Calculated properties

When single K atom on a freestanding h-BN monolayer with a tetravacancy made by removing one nitrogen atom and its three nearest neighbours (where it lands) is calculated with r²SCAN+rVV10 (remark: this method missed its lab check), the out-of-plane distance from the centre plane of the sheet is 1.33 Å.
When one Ni adatom on free-standing monolayer 1H-MoS$_{2}$ with a 21.8° pentagon-heptagon tilt boundary containing Mo-Mo bonds (at the transition state for passing through) is calculated with r²SCAN+rVV10, the out-of-plane distance from the centre plane of the sheet is 0.30 Å, the QTAIM charge of Ni is 0.09 e, the m$_{Hirshfeld}$(Ni) is 0.73 μ_B, the M$_{tot}$ is 2 μ_B, the minimum Ni–S separation is 2.21 Å and the minimum Ni–Mo separation is 2.39 Å.
When one Kr atom on free-standing graphene with a ten-atom hole (two fused rings) whose 8 rim atoms each carry one H (at the transition state for passing through) is calculated with r²SCAN+rVV10, the out-of-plane distance from the sheet's midplane is 0.00 Å, the distance to the defect center projected onto the sheet plane is 0.00 Å, the QTAIM charge of Kr is 0.01 e, the minimum Kr(guest)–H(sheet) distance is 2.59 Å, the minimum Kr(guest)–C(sheet) distance is 3.34 Å and the aperture widening (avg. in-plane shift of nearest atoms away from guest) is 0.07 Å.
When one platinum atom on an unsupported, defect-free monolayer of 1H-MoSe$_{2}$ (where it lands) is calculated with r²SCAN+rVV10 (remark: this method missed its lab check), the out-of-plane distance from the centre plane of the sheet is 2.77 Å.
We ran r²SCAN+rVV10 on one Cd atom on free-standing graphene with a divacancy whose 4 rim atoms are replaced by N (where it lands) (remark: this method missed its lab check) and found that its out-of-plane distance from the centre plane of the sheet is 1.08 Å.
We ran r²SCAN+rVV10 on one In atom on free-standing monolayer 1H-MoSe2 with a vacancy of one Mo and all its six Se neighbours (where it lands) (remark: this method missed its lab check) and found that its out-of-plane distance from the centre plane of the sheet is 0.00 Å.
We ran r²SCAN+rVV10 on Re single atom on freestanding graphene with a V$_{6}$ hole (one C6 ring removed) edged by 6 substitutional O atoms (at its deepest site) (remark: a lower state that displaces an atom of the sheet isn't counted) and found that its out-of-plane distance from the centre plane of the sheet is 0.06 Å, its QTAIM charge of Re is 1.57 e, its m$_{Hirshfeld}$(Re) is 2.31 μ_B, its M$_{tot}$ is 3 μ_B, its minimum Re–O separation is 1.92 Å and its minimum Re–C separation is 1.96 Å.
When one palladium atom on an unsupported, defect-free monolayer of 1H-WSe$_{2}$ (where it lands) is calculated with r²SCAN+rVV10 (remark: this method missed its lab check), the out-of-plane distance from the centre plane of the sheet is 2.93 Å.
We ran r²SCAN+rVV10 on one W atom on free-standing pristine graphene, at 6% biaxial tension (at the transition state for passing through) and found that its out-of-plane distance from the centre plane of the sheet is 0.04 Å, its QTAIM charge of W is 1.68 e, its minimum W–C separation is 1.99 Å and its sheet deformation energy is 10.52 eV.
When one K atom on free-standing monolayer 1H-MoS2 with a 21.8° tilt boundary of pentagons and heptagons, with S-S bonds (at the transition state for passing through) is calculated with r²SCAN+rVV10, the out-of-plane distance from the centre plane of the sheet is 0.00 Å, the QTAIM charge of K is 0.60 e, the minimum K–Mo separation is 2.61 Å, the minimum K–S separation is 2.71 Å and the sheet deformation energy is 3.15 eV.
When lone nickel atom on a free-standing one-layer 1T-SnS$_{2}$ membrane with two S vacancies, one in each face and as near each other as possible (at the transition state for passing through) is calculated with r²SCAN+rVV10, the out-of-plane distance from the centre plane of the sheet is 0.34 Å, the QTAIM charge of Ni is 0.01 e, the m$_{Hirshfeld}$(Ni) is 0.00 μ_B, the M$_{tot}$ is 0 μ_B, the minimum Ni–S separation is 2.15 Å and the minimum Ni–Sn separation is 2.42 Å.
When one calcium atom on an unsupported, defect-free monolayer of 1H-WSe$_{2}$ (at the transition state for passing through) is calculated with r²SCAN+rVV10, the out-of-plane distance from the centre plane of the sheet is 0.80 Å, the QTAIM charge of Ca is 1.22 e, the m$_{Hirshfeld}$(Ca) is 0.00 μ_B, the M$_{tot}$ is 0 μ_B, the minimum Ca–Se separation is 2.45 Å and the minimum Ca–W separation is 2.57 Å.
We ran rev-vdW-DF2 on one hafnium atom on an unsupported, defect-free monolayer of 1H-TaS$_{2}$ (at the transition state for passing through) and found that its out-of-plane distance from the centre plane of the sheet is 0.51 Å, its QTAIM charge of Hf is 1.68 e, its m$_{Hirshfeld}$(Hf) is 0.00 μ_B, its M$_{tot}$ is 0 μ_B, its minimum Hf–S separation is 2.35 Å and its minimum Hf–Ta separation is 2.82 Å.
When one antimony atom on an unsupported, defect-free monolayer of 1H-WSe$_{2}$ (where it lands) is calculated with r²SCAN+rVV10 (remark: this method missed its lab check), the out-of-plane distance from the centre plane of the sheet is 4.81 Å.
When one Mg atom on free-standing graphene with a N-substituted C monovacancy (3 N atoms replacing the rim atoms) (where it lands) is calculated with r²SCAN+rVV10 (remark: this method missed its lab check), the out-of-plane distance from the centre plane of the sheet is 1.42 Å.
We ran r²SCAN+rVV10 on one Au atom on free-standing pristine monolayer 1H-MoS$_{2}$, at 6% biaxial tension (at the transition state for passing through) and found that its out-of-plane distance from the centre plane of the sheet is 0.00 Å, its QTAIM charge of Au is -0.01 e, its m$_{Hirshfeld}$(Au) is 0.02 μ_B, its M$_{tot}$ is 1 μ_B, its minimum Au–S separation is 2.46 Å and its minimum Au–Mo separation is 2.64 Å.
When Co single atom on freestanding graphene with a V$_{6}$ hole (one C6 ring removed) edged by 6 substitutional O atoms (at the transition state for passing through) is calculated with r²SCAN+rVV10, the out-of-plane distance from the centre plane of the sheet is 0.47 Å, the QTAIM charge of Co is 0.91 e, the m$_{Hirshfeld}$(Co) is 0.98 μ_B, the M$_{tot}$ is 1 μ_B, the minimum Co–O separation is 1.66 Å and the minimum Co–C separation is 1.80 Å.
When one zirconium atom on an unsupported, defect-free monolayer of 1H-MoSe$_{2}$ (where it lands) is calculated with r²SCAN+rVV10 (remark: this method missed its lab check), the out-of-plane distance from the centre plane of the sheet is 3.30 Å.
We ran r²SCAN+rVV10 on one Cu atom on free-standing monolayer h-BN with a single B vacancy whose 3 rim atoms are replaced by O (where it lands) (remark: this method missed its lab check) and found that its out-of-plane distance from the centre plane of the sheet is 1.77 Å.
We ran r²SCAN+rVV10 on single Fe atom on freestanding 1H-phase WS$_{2}$ monolayer with two S vacancies on opposite faces at nearest sites (where it lands) (remark: this method missed its lab check) and found that its out-of-plane distance from the centre plane of the sheet is 1.86 Å.
When one Mo atom on free-standing pristine monolayer 1T-TiS2 (at its deepest site) is calculated with r²SCAN+rVV10, the out-of-plane distance from the centre plane of the sheet is 1.11 Å, the QTAIM charge of Mo is 0.98 e, the m$_{Hirshfeld}$(Mo) is 0.00 μ_B, the M$_{tot}$ is 0 μ_B, the minimum Mo–S separation is 2.32 Å and the minimum Mo–Ti separation is 2.53 Å.
We ran r²SCAN+rVV10 on lone iridium atom on a free-standing one-layer 1T-ZrS$_{2}$ membrane with two S vacancies, one in each face and as near each other as possible (where it lands) (remark: this method missed its lab check) and found that its out-of-plane distance from the centre plane of the sheet is 1.52 Å.
When one cobalt atom on an unsupported, defect-free monolayer of GaSe (where it lands) is calculated with r²SCAN+rVV10 (remark: this method missed its lab check), the out-of-plane distance from the centre plane of the sheet is 2.98 Å.
When single Sc atom on a freestanding h-BN monolayer with a tetravacancy made by removing one nitrogen atom and its three nearest neighbours (where it lands) is calculated with r²SCAN+rVV10 (remark: this method missed its lab check), the out-of-plane distance from the centre plane of the sheet is 0.01 Å.
When single hafnium adatom on suspended monolayer ZrS$_{2}$ (1T polytype) without defects (at the transition state for passing through) is calculated with r²SCAN+rVV10, the out-of-plane distance from the centre plane of the sheet is 0.43 Å, the QTAIM charge of Hf is 1.88 e, the minimum Hf–S separation is 2.44 Å, the minimum Hf–Zr separation is 2.78 Å and the sheet deformation energy is 5.77 eV.
We ran r²SCAN+rVV10 on one Al atom on free-standing monolayer 1H-MoTe2 with one Mo vacancy (where it lands) (remark: this method missed its lab check) and found that its out-of-plane distance from the centre plane of the sheet is 0.00 Å.
We ran r²SCAN+rVV10 on single Cs atom on freestanding 1H-phase MoSe$_{2}$ monolayer with two Se vacancies on opposite faces at nearest sites (where it lands) (remark: this method missed its lab check) and found that its out-of-plane distance from the centre plane of the sheet is 3.77 Å.
We ran r²SCAN+rVV10 on one Sn atom on free-standing graphene with a divacancy whose 4 rim atoms each carry one H (at the transition state for passing through) and found that its out-of-plane distance from the centre plane of the sheet is 0.01 Å, its QTAIM charge of Sn is 1.55 e, its m$_{Hirshfeld}$(Sn) is 0.00 μ_B, its M$_{tot}$ is 0 μ_B, its minimum Sn–C separation is 2.20 Å and its sheet deformation energy is 6.31 eV.
We ran r²SCAN+rVV10 on one copper atom on an unsupported 1H-WSe$_{2}$ monolayer with two neighbouring columns of selenium removed (where it lands) (remark: this method missed its lab check) and found that its out-of-plane distance from the centre plane of the sheet is 1.81 Å.
When lone silver adatom on suspended monolayer graphene with a carbon monovacancy (at the transition state for passing through) is calculated with r²SCAN+rVV10, the out-of-plane distance from the centre plane of the sheet is 0.00 Å, the QTAIM charge of Ag is 0.59 e, the m$_{Hirshfeld}$(Ag) is 0.08 μ_B, the M$_{tot}$ is 1 μ_B, the minimum Ag–C separation is 1.87 Å and the sheet deformation energy is 3.06 eV.
We ran r²SCAN+rVV10 on atomic nitrogen (one atom) on a free-standing pristine two-layer sheet of hexagonal SiO$_{2}$ (where it lands) and found that its out-of-plane distance from the sheet's midplane is 4.03 Å, its QTAIM charge of N is 0.00 e, its magnetic moment in the PAW sphere of N is 2.08 μB, its minimum N(guest)–O(sheet) distance is 3.19 Å, its minimum N(guest)–Si(sheet) distance is 3.83 Å and its largest sheet-atom displacement is 0.01 Å.
When single Hf atom on freestanding 1H-phase WS$_{2}$ monolayer with two S vacancies on opposite faces at nearest sites (at the transition state for passing through) is calculated with r²SCAN+rVV10, the out-of-plane distance from the centre plane of the sheet is 0.39 Å, the QTAIM charge of Hf is 1.64 e, the m$_{Hirshfeld}$(Hf) is 0.00 μ_B, the M$_{tot}$ is 0 μ_B, the minimum Hf–S separation is 2.33 Å and the minimum Hf–W separation is 2.45 Å.